First-principles data

Compound & Case & Method & Remark & Isotropic hyperfine parameter a for ²⁷Al [MHz] & ²⁷Al anisotropic hyperfine constant b (A∥ = a + 2b) [MHz] \\
\hline
theta-Al$_2$O$_3$ & Al vacancy (V$_\text{Al}$), charge +1, spin 1, on the Al site with 4 O at a mean 1.77 Å, about C1 symmetry, nucleus: Al with 6 O at 1.84 to 2.00 Å, 1.89 Å from the atom with the most spin, mean of 2 alike & PBEsol on HSE06 geometries & the state is in doubt; the isotropic part lacks core polarization & -11.7 & 0.49 \\
w-AlN & As incorporated on the Al sublattice (As$_\text{Al}$), charge +1, spin 1/2, about Cs symmetry, nucleus: Al with 4 N at 1.87 to 1.91 Å, 1.91 Å from the atom with the most spin & r2SCAN on HSE06 geometries & this charge is never the stable one; the isotropic part lacks core polarization & -8.15 & 0.71 \\